{"compound": "4Hb-tantalum disulfide", "system": "+1% (0001) biaxial strain", "method": "r2SCAN+D3(BJ)", "lowest optical phonon frequency at Γ (imaginary shown as negative) [cm⁻¹]": 19.38}